Simulation summary

At the r2SCAN+rVV10 level, a Si atom (bonded to 3 C and Cl) of intact adsorbed SiMe3Cl on partially F-terminated AlN(0001) (three F to every four top Al atoms) (surface concentration Γ = 1.00 nm⁻²) (remark: the slab has an unscreened polarization field; at best metastable, as a reacted form is lower; a bond of the surface opens) shows a shortest Si–C bond length of 1.84 angstrom, a distance from Si to its farthest bonded C neighbor of 1.87 angstrom, a r(Si-Cl) of 2.15 angstrom and a height z (z = 0 at the top heavy atom of the adsorbate-free surface) of 1.2 angstrom.
At the r2SCAN+rVV10 level, a Si atom (bonded to 3 C and N) of intact adsorbed SiMe3(NMe2) on bare Si(111), with adatoms and rest atoms (2×2) (coverage 0.65 per nm²) (remark: the real surface's full reconstruction is left out) shows a shortest Si–C bond length of 1.85 angstrom, a distance from Si to its farthest bonded C neighbor of 1.87 angstrom, a r(Si-N) of 1.86 angstrom and a height z (z = 0 at the top heavy atom of the adsorbate-free surface) of 2.9 angstrom.